| Compound | Space group | Theory | Result |
|---|---|---|---|
| Heusler alloy Ru2TiGe | - | AM05 | volume per atom 14 Å³ per atom |
| orthorhombic EuGa2Se4 | Fddd | r2SCAN+D3 | magnetic moment 0.0 μB/atom |